Calculated properties

1. eta2-AlCu [C2/m], -0.8% uniaxial strain along [100]: GGA-PBEsol longest center-to-vertex distance in the Cu coordination polyhedron 2.779 Å, mean lateral strain ε_lat 0.191 %